DFT results

r2SCAN meta-GGA predicts that Ga$_2$PtRhSr (space group I$\bar{4}$m2) has a wavelength (dip in reflectance) of 700 nm and a reflectance (dip in reflectance) of 55 %.
r2SCAN meta-GGA predicts that AuRh$_2$Zr (space group P4/mmm) has a plasma frequency of 4.26 eV, a rms Fermi velocity of 3.97 ×10⁵ m/s, a resistivity times mean free path of 12.2 ×10⁻¹⁶ Ω m², a lowest plasma frequency of 3.99 eV, a highest plasma frequency of 4.39 eV and a resistivity times mean free path along best axis of 11.1 ×10⁻¹⁶ Ω m².
r²SCAN+rVV10 predicts that U$_3$CaK$_4$S$_{12}$ (space group Im$\bar{3}$m) has a volume of 27.4 Å³/atom.
r2SCAN meta-GGA predicts that Sc3ZrZn2 (space group P4/mmm) has a colour CIELAB (L*) of 76, a colour CIELAB (a*) of 0.00, a colour CIELAB (b*) of 2 and a colour CIELAB (C*) of 2.
r2SCAN meta-GGA gives Sn$_4$Pt$_2$Sr (space group Pnma) a plasma frequency of 3.20 eV, a rms Fermi velocity of 4.24 ×10⁵ m/s, a resistivity times mean free path of 24.3 ×10⁻¹⁶ Ω m², a lowest plasma frequency of 2.75 eV, a highest plasma frequency of 3.81 eV and a resistivity times mean free path along best axis of 18.9 ×10⁻¹⁶ Ω m².
r2SCAN meta-GGA predicts that Sn$_3$Pb$_4$Ce$_3$ (space group Cmmm) has a states at Fermi level with spin-orbit coupling of 0.57 per eV per atom.
r²SCAN+rVV10 gives SnAu$_3$Sb$_3$ (space group P$\bar{1}$) a states at the Fermi level of 0.39 per eV per atom.
r2SCAN meta-GGA predicts that Ga$_2$Pt$_3$Mg (space group P6/mmm) has a quadrupole coupling size (Ga) of 41.1 MHz and a highest NQR line (Ga) of 20.6 MHz.
r2SCAN meta-GGA predicts that Cr$_2$WV (space group F$\bar{4}$3m) has a theoretical band gap with spin-orbit coupling of 0.00 eV.
r2SCAN meta-GGA gives AlNi$_3$Fe$_2$ (space group Cmmm) a volume of 11.5 Å³/atom.
r²SCAN+U+rVV10 predicts that Co$_2$NaKCl$_6$ (space group C2/c) has a quadrupole coupling size (Na) of 2.73 MHz, a highest NQR line (Na) of 1.37 MHz, a field gradient Vzz (Co) of -1.15 ×10²¹ V/m², a field gradient's asymmetry (Co) of 0.67, a quadrupole coupling size (Co) of 11.6 MHz and a highest NQR line (Co) of 2.37 MHz.
r2SCAN meta-GGA predicts that Ga$_3$PdSc$_3$ (space group C2/m) has a permittivity at 633 nm (ε1) of -2.7 and a permittivity at 633 nm (ε2) of 14.
r2SCAN meta-GGA predicts that PtPdMg (space group P6$_3$/mmc) has a states at Fermi level with spin-orbit coupling of 0.62 per eV per atom.
r2SCAN meta-GGA predicts that RuZr$_3$ (space group Cmcm) has an interband ε2 (3 eV) of 17 and an interband ε2 (5 eV) of 10.
r2SCAN meta-GGA gives Y2Co4InGe3 (space group P-4m2) a states at the Fermi level of 0.55 per eV per atom.
r²SCAN+U gives clinopyroxene FeLiSi$_2$O$_6$ (space group C2/c) a field gradient Vzz (Li) of -0.095 ×10²¹ V/m², a field gradient's asymmetry (Li) of 0.06, a quadrupole coupling size (Li) of 0.092 MHz, a highest NQR line (Li) of 0.046 MHz, a field gradient Vzz (Fe) of -1.38 ×10²¹ V/m² and a field gradient's asymmetry (Fe) of 0.00.